At the rev-vdW-DF2 level, the AlH(CH₃)₂* → AlH(CH₃)* + CH₃* reaction on aluminum-terminated γ-TiAl(110) (remark: this method missed its lab check; only an estimate, as no saddle converged) shows an activation barrier from the adsorbed reactant of 0.32 eV and an energy of the transition state relative to the gas-phase reactant of -1.26 eV.
According to optB88-vdW//rev-vdW-DF2, the reaction Ta(HN(CH3)2)(N(CH3)2)3(NH)* → Ta(N(CH3)2)3(NH)* + HN(CH3)2* on N-terminated ε-TaN(10-11) (remark: the same calculation in rev-vdW-DF2 missed its lab check) has an activation barrier from the adsorbed reactant of 0.35 eV.